Calculated properties

## intermetallic Ti5AuIn4 (space group P4/mmm)
PET-MAD-S 1.6 (machine-learned potential) results
Voigt–Reuss–Hill shear modulus: 47.82 GPa
Young's modulus E in the Hill approximation: 123.2 GPa
elastic constant C11: 157.1 GPa
elastic constant C12: 55.37 GPa
elastic constant C13: 76.14 GPa
elastic constant C33: 143.4 GPa

## calcium nickel carbide Ca2NiC2 (space group P-3m1)
PET-OMat-S (machine-learned potential) results
Voigt–Reuss–Hill shear modulus: 32.56 GPa
Young's modulus E in the Hill approximation: 85.38 GPa
Voigt-Reuss-Hill Poisson ratio ν_VRH: 0.311

## intermetallic Mn3CuIn4 (space group I4/mmm)
SevenNet-0 (machine-learned potential) results
remark: not the ground state
Voigt–Reuss–Hill shear modulus: 22.12 GPa
Young's modulus E in the Hill approximation: 60.34 GPa
frequency of the highest optical mode at Γ in the computed cell: 199.6 cm^-1
energy relative to the composition-weighted average of MnIn and CuIn in their P4/mmm forms: 13.26 meV per atom
Voigt-Reuss-Hill Poisson ratio ν_VRH: 0.364
longitudinal sound velocity v_l (polycrystalline): 3.592 km/s

## Al4NPAs2 (space group Pmm2)
PET-OMAD-S (machine-learned potential) results
Voigt–Reuss–Hill shear modulus: 46.83 GPa
Young's modulus E in the Hill approximation: 119.4 GPa
frequency of the highest optical mode at Γ in the computed cell: 599.0 cm^-1
Voigt-Reuss-Hill Poisson ratio ν_VRH: 0.275
estimated Vickers hardness (empirical correlation): 7.071 GPa
longitudinal sound velocity v_l (polycrystalline): 6.652 km/s

## intermetallic LiSrBi (space group P4/nmm)
PET-OMAD-S (machine-learned potential) results
Voigt–Reuss–Hill shear modulus: 21.42 GPa
Young's modulus E in the Hill approximation: 52.22 GPa
elastic constant C11: 63.98 GPa
elastic constant C12: 14.26 GPa
elastic constant C13: 20.24 GPa
elastic constant C33: 43.57 GPa

## ordered BaMgAl0.5Ga0.5 (space group Imma)
PET-OMAD-S (machine-learned potential) results
Voigt–Reuss–Hill shear modulus: 12.13 GPa
Young's modulus E in the Hill approximation: 31.15 GPa
frequency of the highest optical mode at Γ in the computed cell: 233.6 cm^-1
energy relative to the composition-weighted average of BaMgGa and BaMgAl in their P4/nmm forms: 2.282 meV per atom
Voigt-Reuss-Hill Poisson ratio ν_VRH: 0.284
longitudinal sound velocity v_l (polycrystalline): 3.242 km/s

## Zn7S3Te4 (space group Imm2)
MACE-MPA-0 (machine-learned potential) results
Voigt–Reuss–Hill shear modulus: 21.61 GPa
Young's modulus E in the Hill approximation: 56.07 GPa
Voigt-Reuss-Hill Poisson ratio ν_VRH: 0.297
longitudinal sound velocity v_l (polycrystalline): 3.890 km/s
polycrystalline transverse sound velocity: 2.089 km/s
elastic Debye temperature θ_D: 235.9 K

## Zn6S2SeTe3 (space group Cm)
Stillinger-Weber (force field) results
Voigt–Reuss–Hill shear modulus: 31.26 GPa
Young's modulus E in the Hill approximation: 83.09 GPa
frequency of the highest optical mode at Γ in the computed cell: 419.5 cm^-1
Voigt-Reuss-Hill Poisson ratio ν_VRH: 0.329
longitudinal sound velocity v_l (polycrystalline): 4.874 km/s
polycrystalline transverse sound velocity: 2.459 km/s

## Ag2In2SSe3 (space group C2)
hybrid DFT (HSE06) results
Voigt–Reuss–Hill shear modulus: 15.71 GPa
Young's modulus E in the Hill approximation: 42.62 GPa
Voigt-Reuss-Hill Poisson ratio ν_VRH: 0.356
longitudinal sound velocity v_l (polycrystalline): 3.601 km/s
polycrystalline transverse sound velocity: 1.702 km/s
elastic Debye temperature θ_D: 189.3 K

## cesium zinc indium chloride CsZnInCl6 (space group P312)
PET-OMat-S (machine-learned potential) results
Voigt–Reuss–Hill shear modulus: 6.44 GPa
Young's modulus E in the Hill approximation: 17.06 GPa
elastic constant C11: 32.97 GPa
elastic constant C12: 15.71 GPa
elastic constant C13: 9.57 GPa
elastic constant C33: 18.51 GPa

## intermetallic CaAg2Ga2 (space group P4/nmm)
SevenNet-0 (machine-learned potential) results
Voigt–Reuss–Hill shear modulus: 6.67 GPa
Young's modulus E in the Hill approximation: 19.24 GPa
elastic constant C11: 55.78 GPa
elastic constant C12: 50.75 GPa
elastic constant C13: 54.61 GPa
elastic constant C33: 82.00 GPa

## intermetallic NiCu2Sn4 (space group C2/m)
PET-OMat-S (machine-learned potential) results
Voigt–Reuss–Hill shear modulus: 29.87 GPa
Young's modulus E in the Hill approximation: 79.55 GPa
Voigt-Reuss-Hill Poisson ratio ν_VRH: 0.332
longitudinal sound velocity v_l (polycrystalline): 3.835 km/s
polycrystalline transverse sound velocity: 1.924 km/s
elastic Debye temperature θ_D: 239.0 K